Simulation summary

Calculations on the reaction Al(HCOO)* + F* + HCOOH(g) → Al(HCOO)2* + HF(g) at a top Al atom (originally bonded to 5 F) on α-AlF3(11-20) (1.39 nm² cell) with r2SCAN+rVV10 (remark: not checked against measurements) yield an energy change on ligand uptake of -1.10 eV.
Calculations on the reaction Ga(Me2amd)2* + F* + H(Me2amd)(g) → Ga(Me2amd)3* + HF(g) (Me2amd = N,N'-dimethylacetamidinate) at a top Ga atom (originally bonded to 6 F) on six-coordinated surface site of GaF3(01-12) (2.01 nm² cell) with RPBE//r2SCAN+rVV10 (remark: not checked against measurements; a state may be metastable) yield an energy change on ligand uptake of 1.91 eV.
With RPBE//r2SCAN+rVV10, we obtain for the reaction Hf(dmae)2* + Hdmae(g) → Hf(dmae)3* + H* (on O) (dmae = 2-dimethylaminoethoxide) at a top Hf atom (originally bonded to 6 O) on adsorbate-free m-HfO2(-111) (1.31 nm² cell) (remark: not checked against measurements; a state may be metastable; crowded by its periodic images) an energy change on ligand uptake of 1.25 eV.
Calculations on the reaction Sn* + F* + Htfac(g) → Sn(tfac)* + HF(g) (tfac = trifluoroacetylacetonate) at a top Sn atom (originally bonded to 5 O and 1 F) on fluorinated rutile SnO2(110) slab with 9.3 surface F per nm² (1.29 nm² cell) with r2SCAN+rVV10 (remark: not checked against measurements; sensitive to the slab's thickness) yield an energy change on ligand uptake of 0.19 eV.
With rev-vdW-DF2//r2SCAN+rVV10, we obtain for the reaction Sn* + CO(g) → Sn(CO)* at a top Sn atom (originally bonded to 6 F) on (001) SnF4 surface (1.65 nm² cell) (remark: not checked against measurements; a state may be metastable) an energy change on ligand uptake of 0.01 eV.
Calculations on the reaction ZrBr* + F* + SiBr4(g) → ZrBr2* + SiFBr3(g) at the added Zr atom (originally bonded to 6 F) on β-ZrF4(100) plus one ZrF4 formula unit (1.54 nm² cell) with r2SCAN+rVV10 (remark: not checked against measurements) yield an energy change on ligand uptake of -0.32 eV.
Calculations on the reaction Ni* + F* + H2(g) → NiH* + HF(g) at a top Ni atom (originally bonded to 5 F) on NiF2(110) (1.20 nm² cell) with rev-vdW-DF2//r2SCAN+rVV10 (remark: not checked against measurements; its electronic state is in doubt) yield an energy change on ligand uptake of 0.54 eV.
Calculations on the reaction Zr(CH3)3* + F* + Al(CH3)3(g) → Zr(CH3)4* + AlF(CH3)2(g) at a top Zr atom (originally bonded to 6 F) on amorphous form of ZrF4 (1.39 nm² cell) with HSE06-D3(BJ)//r2SCAN+rVV10 (remark: not checked against measurements; one site of one small amorphous model) yield an energy change on ligand uptake of 1.49 eV.
With ωB97M-V//r2SCAN+rVV10, we obtain for the reaction MgCl2(N2H4)* + N2H4(g) → MgCl2(N2H4)2* at a top Mg atom (originally bonded to 5 O) on clean MgO(100) (1.41 nm² cell) (remark: not checked against measurements; a state may be metastable) an energy change on ligand uptake of -1.20 eV.
With RPBE//r2SCAN+rVV10, we obtain for the reaction Cu(CO)* + CO(g) → Cu(CO)2* at a top Cu atom (originally bonded to 3 Cl) on CuCl(110) (1.60 nm² cell) (remark: not checked against measurements; a state may be metastable; the whole slab distorted, so it may not be the real surface) an energy change on ligand uptake of -0.08 eV.
Calculations on the reaction Al* + F* + Al(CH3)3(g) → Al(CH3)* + AlF(CH3)2(g) at a top Al atom (originally bonded to 3 F and 3 O) on fluorinated α-Al2O3 (0001) surface with an F coverage of 10.2 nm⁻² (in a rebuilt form of the surface, 1.37 nm² cell) with ωB97M-V//r2SCAN+rVV10 (remark: not checked against measurements; a state may be metastable; the surface has many rebuilt forms, and lower ones may exist) yield an energy change on ligand uptake of -0.17 eV.
Calculations on the reaction Sc(C2H5)* + F* + C2H6(g) → Sc(C2H5)2* + HF(g) at a top Sc atom (originally bonded to 5 F) on ScF3(100) surface at its five-coordinated site (1.62 nm² cell) with HSE06-D3(BJ)//r2SCAN+rVV10 (remark: not checked against measurements; includes a rearrangement of the surface) yield an energy change on ligand uptake of 2.60 eV.
With RPBE//r2SCAN+rVV10, we obtain for the reaction La(acnac)2* + Hacnac(g) → La(acnac)3* + H* (on O) (acnac = 4-iminopent-2-en-2-olate) at a top La atom (originally bonded to 6 O) on pristine hexagonal La2O3(0001) (1.20 nm² cell) (remark: not checked against measurements; a state may be metastable; crowded by its periodic images) an energy change on ligand uptake of 0.35 eV.
With rev-vdW-DF2//r2SCAN+rVV10, we obtain for the reaction GaCl3(NMe3)* + NMe3(g) → GaCl3(NMe3)2* at a top Ga atom (originally bonded to 3 O) on bare beta-Ga2O3(010) (1.37 nm² cell) (remark: not checked against measurements; a state may be metastable; the surface is metastable, as it has a lower form) an energy change on ligand uptake of -0.16 eV.
With r2SCAN+rVV10, we obtain for the reaction Hf* + F* + HCOOH(g) → Hf(HCOO)* + HF(g) at a top Hf atom (originally bonded to 6 F) on amorphous form of HfOF2 (1.39 nm² cell) (remark: not checked against measurements; one site of one small amorphous model) an energy change on ligand uptake of -0.35 eV.
Calculations on the reaction YI* + F* + SiI4(g) → YI2* + SiFI3(g) at a top Y atom (originally bonded to 3 O and 3 F) on fluorinated (111) surface of cubic bixbyite Y2O3, 3.1 F atoms/nm² (1.94 nm² cell) with r2SCAN+rVV10 (remark: not checked against measurements; a state may be metastable) yield an energy change on ligand uptake of -0.29 eV.